Calculated properties

SnTaS2 (space group P63/mmc) was studied in r2SCAN, where its magnetic moment per atom equals 0.00 μB per atom.
Fe3Ir8 (space group C2/m) was studied in r2SCAN+rVV10, where its magnetic moment per atom equals 0.29 μB per atom.
Sr2CoRuO6 (space group C2/m) was studied in r2SCAN+U, where its magnetic moment per atom equals 0.00 μB per atom.
monoclinic Zn3(BO3)2 was studied in r2SCAN, where its magnetic moment per atom equals 0.00 μB per atom.
CaCu5-type YCu5 (space group P6/mmm, hexagonal) was studied in revTPSS, where its magnetic moment per atom equals 0.00 μB per atom.
Within r2SCAN+rVV10, orthorhombic Sc2TeS2 (space group Immm, orthorhombic) is found to have a magnetic moment per atom of 0.00 μB per atom.
hexagonal Nb2Mn3Ni (space group P63/mmc, hexagonal) was studied in r2SCAN, where its magnetic moment per atom equals 0.00 μB per atom.
cubic NbNi5 (space group F-43m, cubic) was studied in r2SCAN (remark: the magnetic order is undecided), where its magnetic moment per atom equals 0.12 μB per atom.
tetragonal Nb4Co4Si7 (space group I4/mmm, tetragonal) was studied in r2SCAN, where its magnetic moment per atom equals 0.00 μB per atom.
Within r2SCAN+rVV10, MgGaF5 (space group C2/c) is found to have a magnetic moment per atom of 0.00 μB per atom.
Within r2SCAN, trigonal Fe5Ge (space group P-3m1, trigonal) is found to have a magnetic moment per atom of 2.15 μB per atom.
Within r2SCAN, trigonal YTiSbO6 (space group P312, trigonal) is found to have a magnetic moment per atom of 0.00 μB per atom.
Within r2SCAN, Al2SiS (space group I-42d) is found to have a magnetic moment per atom of 0.00 μB per atom.
Within r2SCAN, rhombohedral Ta2MnAl3 (space group R-3m, rhombohedral) is found to have a magnetic moment per atom of 0.00 μB per atom.
Within r2SCAN, cubic Mn2Co21B6 (space group Fm-3m, cubic) is found to have a magnetic moment per atom of 1.25 μB per atom.
paraelectric hexagonal YMnO3 was studied in r2SCAN (remark: the magnetic order is undecided), where its magnetic moment per atom equals 0.00 μB per atom. Measurements on YMnO3 (hexagonal, P63cm) find a saturation moment per atom of 0.04 μB (in a saturating field, average per Mn over oxygen-deficient strained film on Al2O3 with coexisting ferromagnetic and antiferromagnetic regions, SQUID magnetometry).
rhombohedral CaTaN2 (space group R-3m, rhombohedral) was studied in PBEsol, where its magnetic moment per atom equals 0.00 μB per atom.
hexagonal Zr6Ni20P13 (space group P-6, hexagonal) was studied in r2SCAN, where its magnetic moment per atom equals 0.00 μB per atom.
Within r2SCAN, cubic InBi (space group Pm-3m, cubic) is found to have a magnetic moment per atom of 0.00 μB per atom.
Within PBEsol, NiAs-type NiBi (space group P63/mmc, hexagonal) is found to have a magnetic moment per atom of 0.00 μB per atom.
tetragonal Fe2Ni9Cu (space group P4/mmm, tetragonal) was studied in r2SCAN, where its magnetic moment per atom equals 1.03 μB per atom.
hexagonal MgNb2B6 (space group P6/mmm, hexagonal) was studied in r2SCAN, where its magnetic moment per atom equals 0.00 μB per atom.
tetragonal Na3AsS4 (space group P-421c, tetragonal) was studied in r2SCAN+rVV10, where its magnetic moment per atom equals 0.00 μB per atom.
Y2Co3Al9 (space group Cmcm) was studied in r2SCAN, where its magnetic moment per atom equals 0.00 μB per atom.